Simulation summary

Mg2Lu2Pt3 (R-3m) | r2SCAN | ΔHf: -1.1 eV/atom
TiNiCo2 (P4/mmm) | MACE-MPA-0 (machine-learned potential) | atomic volume: 12 Å3/atom